First-principles data

Ni8W (I4/mmm, tetragonal) by r2SCAN+rVV10 -> volume 10.8 Å^3/atom
ZrMgLi2O4 (100) surface (I-4m2, tetragonal) by r²SCAN -> ionization potential 5.46 eV
CaAl2Sb2O7 (R-3), temperature: 900, bands: hse06, carriers: electrons, doping: 19 by AMSET without the carriers' screening of phonons (r2SCAN's bands fitted to HSE06's, with spin-orbit coupling) -> AMSET-calculated electron mobility μ_e at 900 K 2 cm² V⁻¹ s⁻¹, AMSET electron mobility along the second-best axis at 900 K 4 cm² V⁻¹ s⁻¹, relative contribution of polar optical phonons to electron scattering in the pure crystal at 900 K 96 %, electron POP scattering rate at 900 K (undoped crystal) 718.7 per ps, AMSET carrier mobility at an n-type doping level of 10¹⁹ cm⁻³ and T = 900 K 2 cm² V⁻¹ s⁻¹, AMSET n-type conductivity at 900 K for n = 10¹⁹ cm⁻³ 4 S/cm
CaHg2Se2S (Cmc21) by r2SCAN+rVV10 -> ΔE_f -0.82 eV/atom
Pt2KGe2 (C2/c, monoclinic) by r²SCAN -> compression modulus 85 GPa
ordered Hg0.5Zn0.5SiP2 (I-4, tetragonal) by r²SCAN -> theoretical E_g 1.79 eV
NaYSiO4 (Pnma) by r²SCAN -> ρ 3.70 g/cm^3, E_hull (compound itself excluded from the hull) -32 meV atom⁻¹, E_coh 6.24 eV/atom
ReHfSi (10-10) surface (P-62m, hexagonal) by r²SCAN -> E_vac − E_F 4.24 eV